Q: What does r2SCAN+U give for MnFe6In3GaTiO18 [P312]?
A: The bulk modulus B is 182 GPa.